r2SCAN+rVV10 run on amorphous SiO2 film surface with an areal OH density of 4.1/nm², trimethylgallium adsorbed on a full inhibitor layer of (dimethylamino)trimethylsilane (bound by SiMe3(NMe2) + H* → SiC3H9* + C2H7N; 2.8 per nm²), 1.45 nm² supercell (remark: one patch of a glass that a learned potential made; the slab has a lower form) finished: nearest-neighbour distance from the molecule's Ga to surface O = 3.23 Å, height of the precursor's Ga relative to the undisturbed layer's topmost non-H atom = -0.5 Å, q_Bader of the adsorbed molecule = 0.01 e